Computed values

## FeB (Cmcm)
HSE06 results
calculated band gap: 0.00 eV
lab value: FeB (Pnma): band gap = 0 eV (a metal, no gap)

## VRh (Cmmm), (100) surface, 8.6 Å film
r2SCAN+SOC results
calculated band gap: 0.00 eV

## (0001)-oriented Fe3Si surface (P63/mmc), 6.1 Å film
HSE06 results
calculated band gap: 0.00 eV
lab value: bulk Fe3Si (Fm-3m): band gap = 0 eV (metallic, no gap)

## MgZrPdZn (F-43m)
vdW-DF-cx results
calculated band gap: 0.00 eV

## Ta3GaN (Cmcm)
HSE06 results
calculated band gap: 0.00 eV

## SrPdAuSn2 (P4/nmm)
HSEsol results
calculated band gap: 0.00 eV

## VCr7Fe (Fmm2)
PBEsol results
calculated band gap: 0.00 eV

## LaPdSn (P-62m), (10-10) surface, 13.1 Å film
HSE06 results
calculated band gap: 0.00 eV